According to DFT (r2SCAN), a (110)-oriented cesium aluminate surface (space group Fd3̄m, No. 227) has a surface energy of 1.05 J/m^2.
According to hybrid DFT (HSE06), LiMgAlMo₃O₁₂ (space group R3̄, No. 148) has an E_f of -2.29 eV per atom.
At the r²SCAN+rVV10 level, TaCo5 (space group Cmmm) shows a theoretical density of 11.41 g/cm^3, a decomposition energy (negative if stable) of 57 meV/atom, a cohesion energy of 5.56 eV per atom and a total DOS at the Fermi energy of 0.58 per eV per atom.
At the the Boltzmann equation for a metal (r²SCAN, scaled by Ziman's formula, with PBEsol's spin-orbit correction) level, MgHf₃N₄ (space group I4/mmm, No. 139) (spin-orbit: if heavy) shows a Ziman resistivity ρe-ph at T = 77 K (r²SCAN plus SOC correction, if any) of 2.24 uOhm cm.
According to r²SCAN+rVV10, Y4O4S3 (space group Amm2) has an incompressibility of 105 GPa.
At the DFT (r2SCAN) level, RuRh7 (space group Fm-3m) shows an average volume per atom of 13.7 A^3/atom.
According to DFT (r2SCAN), Sc₄HgS₂ (space group Cmcm, No. 63) has an incompressibility of 91 GPa.
According to hybrid DFT (HSE06), Na₂VS₂F (space group P3̄m1, No. 164) has a computed minimum direct band gap of 1.61 eV.
At the r²SCAN+D4 level, LaTe₅ (space group Cmcm, No. 63) shows an average volume per atom of 38.3 A^3/atom.
According to DFT (r2SCAN), Fe3Rh (space group P4/mmm) has a theoretical density of 8.93 g/cm^3, a decomposition energy (negative if stable) of -13 meV/atom, a cohesion energy of 5.02 eV per atom and a total DOS at the Fermi energy of 0.32 per eV per atom.
According to r²SCAN+rVV10, harmonic, Sb₂OSeS (space group C2/m, No. 12) has a frequency of the lowest-lying optic mode at the Brillouin-zone centre (r²SCAN, imaginary taken as negative) of 29 cm⁻¹, a max. phonon frequency at q = 0 (r2SCAN, without NAC) of 610 cm⁻¹, a lowest wavenumber of the cell-doubling phonons calculated with r2SCAN (negative if imaginary) of -6 cm⁻¹ and a max. phonon freq. (r2SCAN) of 641 cm⁻¹.
According to DFT-PBEsol, a (101)-oriented Sr₂NbO₄ surface (space group I4/mmm, No. 139) has a work function Φ of 2.49 eV.